Computed values

formula, case, theory, remark, isotropic hyperfine parameter a for ²⁷Al [MHz], axial hyperfine coupling constant b of ²⁷Al with A∥ = a + 2b [MHz]
corundum (Al₂O₃), "nitrogen–nitrogen defect pair (N(O)–N(O)), charge +2, spin 1, about C1 symmetry, nucleus: Al with 5 O at 1.79 to 1.98 Å and 1 N at 2.25 Å, 2.25 Å from the atom with the most spin", r2SCAN on HSE06 geometries, the isotropic part lacks core polarization, 8.70, 2.53
AlN, "vacancy–hydrogen defect pair (Va(Al)–Hᵢ), charge 0, spin 1, about Cs symmetry, nucleus: Al with 4 N at 1.87 to 1.89 Å, 1.87 Å from the atom with the most spin, mean of 2 alike, the lower in isotropic coupling's size of 2 such", DD-PBE0 on HSE06 geometries, the isotropic part lacks core polarization, -13.3, 0.44